First-principles data

| formula | space group | case | method | work function [eV] | expt. |
|---|---|---|---|---|---|
| TaSi2 | I4/mmm | (001) surface, 8.2 Å film | RPBE | 4.08 | TaSi2 (P6222): work function = 4.71 eV (298 K) |